DFT results

WC predicts that wurtzite MgTe (P63mc) (remark: without LO-TO splitting) has a highest zone-center phonon of 261 cm⁻¹.
LDA gives AlGaMgSeS2Te (P1) (-0.8% biaxial strain in the (001) plane) an energy relative to the unstrained cell of 0.471 meV/atom and a mean in-plane stress, positive in tension of -0.382 GPa.
LDA predicts that SrBaKRbCl6 (R3) has a formation energy of -2.7 eV per atom.
HSE06+D3(BJ) gives La4TeSe3At4 (Cm) a volume of 38 Å³ per atom.
PBEsol gives SnGe (C2/m) (at 2 GPa) a lowest optical phonon at the zone centre (negative if imaginary) of 36.92 cm⁻¹.
PBEsol+DMFT gives Nb2MoCN2 (I4/mmm) a largest lasting moment of a d shell in the paramagnet of 0.142 μB, a largest instantaneous moment of a d shell of 1.701 μB and a mass enhancement of the quasiparticles of 1.112.
PBEsol predicts that Zn2SnGeAs4 (I-4) has a bulk modulus of 64 GPa.
r2SCAN gives SnLiRbCl6 (P312) (at 3 GPa) a lowest optical phonon at the zone centre (negative if imaginary) of 34.23 cm⁻¹, a mean electronic relative permittivity of 2.803, a long-wavelength refractive index (mean over directions) of 1.674 and a birefringence (extraordinary less ordinary index) of -0.057.
r2SCAN predicts that antiperovskite La3InO (Pm-3m) has a volume of 26 Å³ per atom.
PBEsol predicts that Pt4Ag (R-3m) (remark: without LO-TO splitting) has a highest zone-center phonon of 185 cm⁻¹.
r2SCAN+rVV10 gives In3Hg2CdSb3S3 (Cm) a formation energy of -0.3 eV per atom.
MACE-MPA-0 (machine-learned potential) predicts that Hf2Ta2CN3 (Cmmm) (remark: without LO-TO splitting) has a highest zone-center phonon of 605 cm⁻¹.
LDA gives SnPbAs2 (I-42d) a formation energy of 0.1 eV per atom.
PET-MAD-S 1.6 (machine-learned potential) gives Hg2Cd4S4TeSe (P1) a volume of 28 Å³ per atom.
PBEsol predicts that MnGeF6 (P-1) has a density of 3.777 g/cm³, a mean distance to the nearest neighbour of 1.851 Å, a lattice constant a of 5.212 Å, a lattice constant b of 5.214 Å, a lattice constant c of 5.423 Å and a mean distance from the Ge site to its 6 nearest neighbours of 1.817 Å.
HSE06 gives Z-phase CrTaN (+0.5% biaxial strain in the (100) plane) a density of states within about 0.2 eV of the Fermi level of 0.270 states/eV per atom, an energy relative to the unstrained cell of 1.103 meV/atom and a mean in-plane stress, positive in tension of 3.131 GPa.